First-principles data

| formula | system | method | remark | result |
|---|---|---|---|---|
| amorphous oxide of In and Ga in the atomic ratio 1:5 | In atom (bonded to 6 O; 3.82 Å from the defect) at an O vacancy holding one H (charge -1; as H on metal; the missing O was bonded to 1 In and 2 Ga; nearest metals Ga at 1.7 Å, In at 1.9 Å, Ga at 2.1 Å, Ga at 3.1 Å and Ga at 3.6 Å) | LAK on r2SCAN geometries | such values missed their lab check, which had only other elements; a learned potential made the glass; metals trap two of the electrons, and in HSE06 such forms are almost never as stable as charge +1; the sign means little, as η is near 1 | ¹¹⁵In C_Q -187 MHz |
| amorphous oxide of In and Zn in the atomic ratio 5:1 | In atom (bonded to 5 O; 3.36 Å from the defect) at interstitial H (charge -1; as a hydroxyl; nearest metals In at 2.6 Å, In at 3.0 Å, In at 3.0 Å, In at 3.3 Å and In at 3.3 Å) | HSE06 on r2SCAN geometries | such values missed their lab check, which had only other elements; a learned potential made the glass; the structure isn't a minimum in HSE06; it may ionize in a larger cell; metals trap two of the electrons, and in HSE06 such forms are almost never as stable as charge +1; includes a lasting rearrangement of the glass; the sign means little, as η is near 1 | ¹¹⁵In C_Q 241 MHz |
| amorphous oxide of In and Zn in the atomic ratio 2:1 | In atom (bonded to 6 O; 2.56 Å from the defect) at interstitial H (charge -1; as a hydroxyl; nearest metals Zn at 2.5 Å, In at 2.6 Å, In at 2.6 Å, Zn at 2.7 Å and In at 2.9 Å) | r2SCAN | such values missed their lab check, which had only other elements; a learned potential made the glass; it may ionize in a larger cell; metals trap two of the electrons, and in HSE06 such forms are almost never as stable as charge +1; includes a lasting rearrangement of the glass | ¹¹⁵In C_Q -125 MHz; η<sub>Q</sub> 0.80 |
| amorphous oxide of In and Zn in the atomic ratio 1:3 | In atom (bonded to 5 O at 2.11 to 2.19 Å), quenched sample no. 6, free of defects | r2SCAN | such values missed their lab check, which had only other elements; a learned potential made the glass | ¹¹⁵In C_Q 228 MHz; η<sub>Q</sub> 0.72 |
| In-Ga-Zn oxide (amorphous, 5:1:6 metal atomic ratio) | In atom (bonded to 5 O; 3.17 Å from the defect) at an O vacancy holding two H (charge +2; as one H on metal and a hydroxyl; the missing O was bonded to 1 In and 2 Zn; nearest metals Zn at 1.9 Å, Zn at 2.0 Å, In at 2.2 Å, Zn at 2.7 Å and Zn at 3.1 Å) | LAK on r2SCAN geometries | such values missed their lab check, which had only other elements; a learned potential made the glass; the sign means little, as η is near 1 | ¹¹⁵In C_Q 248 MHz |
| amorphous In-Ga-Zn oxide (In:Ga:Zn = 5:1:3) | In atom (bonded to 5 O; 3.83 Å from the defect) at interstitial H (charge +1; as a hydroxyl; nearest metals Zn at 2.4 Å, Zn at 2.5 Å, Zn at 2.5 Å, In at 2.6 Å and In at 2.7 Å) | r2SCAN | such values missed their lab check, which had only other elements; a learned potential made the glass; the structure isn't a minimum in HSE06; includes a lasting rearrangement of the glass; the sign means little, as η is near 1 | ¹¹⁵In C_Q -272 MHz; η<sub>Q</sub> 0.98 |
| amorphous oxide of In and Ga in the atomic ratio 1:2 | In atom (bonded to 5 O; to 6 O without the defect; 3.05 Å from the defect) at interstitial H (charge +1; as a hydroxyl; nearest metals Ga at 2.4 Å, Ga at 2.5 Å, In at 3.0 Å, Ga at 3.2 Å and Ga at 3.3 Å) | LAK on r2SCAN geometries | such values missed their lab check, which had only other elements; a learned potential made the glass; includes a lasting rearrangement of the glass | ¹¹⁵In C_Q 247 MHz |
| In<sub>2</sub>O<sub>3</sub> (amorphous) | In atom (bonded to 5 O at 2.03 to 2.37 Å), quenched sample no. 6, free of defects | HSE06 on r2SCAN geometries | such values missed their lab check, which had only other elements; a learned potential made the glass | ¹¹⁵In C_Q -368 MHz |